DFT results

At the PBEsol level, atomic hydrogen adsorbed on the (0001) surface of Ru [P63/mmc] (unreconstructed, with the B step (close-packed, with a triangular microfacet), on the vicinal (01-19) surface with terraces 10.5 Å wide on average, between A and B steps in turn, one H per 8.1 Å of step, with H at the step, bonded to 2 Ru of the step's edge and 1 Ru of the step's foot) shows a height relative to the unrelaxed step edge of -0.22 Å, an in-plane offset Δx from the unrelaxed step edge in the step-down direction of 1.14 Å and a d_min(H-Ru) of 1.88 Å. At the PBEsol level, adsorbed atomic Cl on the (111) surface of Ag [Fm-3m] (unreconstructed, with the B step (close-packed, with a triangular microfacet), on the vicinal (332) surface with terraces 13.2 Å wide, one Cl per 8.6 Å of step, with Cl at the step, bonded to 1 Ag of the step's edge) shows a height relative to the unrelaxed step edge of 1.89 Å, an in-plane offset Δx from the unrelaxed step edge in the step-down direction of 1.08 Å and a d_min(Cl-Ag) of 2.32 Å. According to PBEsol, atomic hydrogen adsorbed on the (111) surface of Pt [Fm-3m] (stepped (332) slab, no reconstruction, step type: B (close-packed, triangular microfacet), terrace width: 12.8 Å, coverage: 1 H per 8.3 Å of step, site: fcc hollow at step, Pt coordination: 2 edge + 1 terrace) has a height relative to the unrelaxed step edge of 0.85 Å, an in-plane offset Δx from the unrelaxed step edge in the step-down direction of -0.84 Å and a d_min(H-Pt) of 1.84 Å. At the PBEsol level, a foreign Sn atom on the (100) crystal face of Cu [Fm-3m] ((9 -1 1) vicinal slab, no reconstruction, steps ∥ [011], terraces 11.4 Å across, 1 Sn/7.6 Å of step, Sn-for-Cu substitution at the step edge) shows a height relative to the unrelaxed step edge of 0.32 Å, an in-plane offset Δx from the unrelaxed step edge in the step-down direction of 0.08 Å and a d_min(Sn-Cu) of 2.60 Å. According to PBEsol, a foreign Si atom on the (110) crystal face of Mo [Im-3m] ((5 4 -1) vicinal slab, no reconstruction, steps ∥ [1-11], terraces 11.5 Å across, 1 Si/8.1 Å of step, Si-for-Mo substitution in the surface layer at the step foot) has a height relative to the unrelaxed step edge of -2.14 Å, an in-plane offset Δx from the unrelaxed step edge in the step-down direction of 1.40 Å and a d_min(Si-Mo) of 2.65 Å.